formula  space group  case  method  result  lab value
Ti5Nb3CN7  Cm  W substituting for Nb (site 2 of 2), 1 in 6  HISS  average DOS within approximately ±0.4 eV of the Fermi level 0.260 states/eV per atom  -
Bi2PbSnO6  R3  -  DFT-r2SCAN  formation energy -1.39 eV atom⁻¹  -
(110) ZrCu$_2$Ga surface  Fm$\bar{3}$m, no. 225  6.5 Å film  DFT-r2SCAN  electron work function 4.39 eV  -
(10$\bar{1}$0) KIBr$_2$ surface  R$\bar{3}$m, no. 166  9.1 Å film  HISS  EA 3.85 eV  -
Sc$_2$Bi$_2$Sb$_2$Te$_9$  Cm, no. 8  sheet, 2 layers  HSE03  calculated band-gap energy 1.09 eV  -
(001) K$_2$CdSnS$_4$ surface  I$\bar{4}$2m, no. 121  13.4 Å film  HSE12s  calculated band-gap energy 1.13 eV  bulk K2CdSnS4 (monoclinic): band gap 2.2 eV
(111) C surface  Fd$\bar{3}$m, no. 227  8.2 Å film, hydrogen-capped  DFT-r2SCAN  EA 0.45 eV  -
ScCu$_6$Si$_2$  P4/mmm, no. 123  Lu atom occupying a Sc lattice site (Lu$_{Sc}$), 1 in 4  DFT-r2SCAN  lattice parameter a 3.873 Å; lattice parameter c 7.966 Å; ⟨d⟩ from the doped site to its 16 NNs 3.041 Å; ΔV/V (per-atom volumes) 0.812 %  -